First-principles data

DFT-LDA predicts that face-centered cubic platinum (+2% strain applied along the [001] axis) has a density of states N(E) averaged over approximately EF ± 0.2 eV of 1.732 states/eV per atom, an average vF of 4.418 10⁵ m/s, a strain energy of 3.134 meV per atom and a longitudinal stress in uniaxial tension (+) or compression (−) of 3.453 GPa.

HSE06 hybrid DFT gives C1 Ge3 Pb3 Sn1 in P3m1, #156 a density of states N(E) averaged over approximately EF ± 0.2 eV of 0.121 states/eV per atom.

DFT (PBEsol) predicts that Pt5Pb3 in Cmmm (on the lattice of Rh5Pb3) has a density of states N(E) averaged over approximately EF ± 0.2 eV of 0.640 states/eV per atom.

DFT-LDA predicts that the Fe-Ga compound Fe5Ga in Cmmm, #65 (+1.6% biaxial strain in (001), no Poisson relaxation) has a density of states N(E) averaged over approximately EF ± 0.2 eV of 0.929 states/eV per atom, a DOS spin polarization near EF of -21.81 % and a largest on-site spin moment of 2.384 Bohr magnetons.

HSE06 hybrid DFT predicts that Ti4C3 in I4/mmm has a density of states N(E) averaged over approximately EF ± 0.2 eV of 0.277 states/eV per atom.

HSE06 hybrid DFT gives Sc2TeS in P63/mmc (on the lattice of Y2TeS) a density of states N(E) averaged over approximately EF ± 0.2 eV of 0.306 states/eV per atom.

DFT (PBEsol) gives the La-Ag-Ni-Al compound La2Ag3NiAl2 in P3m1, #156 a density of states N(E) averaged over approximately EF ± 0.2 eV of 0.743 states/eV per atom, a polycrystalline shear modulus in the Voigt-Reuss-Hill approximation of 26.98 GPa, a VRH Young's modulus of 72.36 GPa, a C11 of 131.2 GPa, a C12 of 66.78 GPa and a C13 of 57.54 GPa.

r2SCAN meta-GGA predicts that the In-Sc-Ag compound InSc3Ag2 in P4/mmm, #123 has a density of states N(E) averaged over approximately EF ± 0.2 eV of 0.722 states/eV per atom.

DFT (PBEsol) predicts that the Mo-Ti compound MoTi8 in I4/mmm, #139 has a density of states N(E) averaged over approximately EF ± 0.2 eV of 1.917 states/eV per atom.

vdW-DF2 gives the Mo-Ir compound MoIr in P4/mmm, #123 a density of states N(E) averaged over approximately EF ± 0.2 eV of 0.588 states/eV per atom and an average vF of 6.777 10⁵ m/s.

HSE06 hybrid DFT predicts that Gd2BiO2 in I4/mmm (-0.5% uniaxial strain along [001]) has a density of states N(E) averaged over approximately EF ± 0.2 eV of 0.107 states/eV per atom, a DOS spin polarization near EF of -1.62 %, a largest on-site spin moment of 6.932 Bohr magnetons, a strain energy of 0.182 meV per atom and a longitudinal stress in uniaxial tension (+) or compression (−) of -0.535 GPa.

r2SCAN meta-GGA gives ZrTiSi2 in P21/m a density of states N(E) averaged over approximately EF ± 0.2 eV of 0.279 states/eV per atom and a structural energy difference relative to the Pmn21 form of 17.23 meV per atom.

HSE03+SOC predicts that Ba2Zn3Ag in R-3m has a density of states N(E) averaged over approximately EF ± 0.2 eV of 0.779 states/eV per atom.

r2SCAN meta-GGA gives Hf2Se in P63/mmc a density of states N(E) averaged over approximately EF ± 0.2 eV of 0.363 states/eV per atom.

DFT-LDA predicts that the silver lanthanum arsenide Ag2LaAs2 in P-3m1, #164 has a density of states N(E) averaged over approximately EF ± 0.2 eV of 0.568 states/eV per atom.

DFT (PBEsol) predicts that TaRu2In in Fm-3m (on the lattice of TaRu2Al) has a density of states N(E) averaged over approximately EF ± 0.2 eV of 0.119 states/eV per atom.

mBEEF predicts that the Ta-Ga compound Ta3Ga in Pm-3n, #223 has a density of states N(E) averaged over approximately EF ± 0.2 eV of 1.350 states/eV per atom.

r2SCAN meta-GGA predicts that the Ta-V-W-Mo compound Ta2V2WMo in P4mm, #99 (at the lattice parameters of Ta2V2WCr) has a density of states N(E) averaged over approximately EF ± 0.2 eV of 0.984 states/eV per atom.

rSCAN predicts that the Nb-Pd compound Nb3Pd in Pm-3n, #223 has a density of states N(E) averaged over approximately EF ± 0.2 eV of 1.124 states/eV per atom.

DFT (PBEsol) gives the niobium tantalum tungsten silicide NbTaW2Si2 in Fmm2, #42 a density of states N(E) averaged over approximately EF ± 0.2 eV of 0.757 states/eV per atom, a polycrystalline shear modulus in the Voigt-Reuss-Hill approximation of 120.2 GPa, a VRH Young's modulus of 311.1 GPa, an intraband plasma frequency ωp (isotropic average) of 4.272 eV, a directionally averaged resistivity–mean free path product of 11.10 10⁻¹⁶ Ω m² and a νH of 0.294.

DFT (PBEsol) gives Al3 As2 N1 in Imm2, #44 a density of states N(E) averaged over approximately EF ± 0.2 eV of 0.040 states/eV per atom.

LAK predicts that the Au-Ni-In compound AuNi2In in I-4m2, #119 has a density of states N(E) averaged over approximately EF ± 0.2 eV of 0.560 states/eV per atom and an average vF of 4.929 10⁵ m/s.

SCAN gives the La-Pt-Ga-Al compound LaPtGa2Al in Imm2, #44 a density of states N(E) averaged over approximately EF ± 0.2 eV of 0.454 states/eV per atom.

r²SCAN-L predicts that MgAgPdZn in F-43m has a density of states N(E) averaged over approximately EF ± 0.2 eV of 0.328 states/eV per atom and an average vF of 11.00 10⁵ m/s.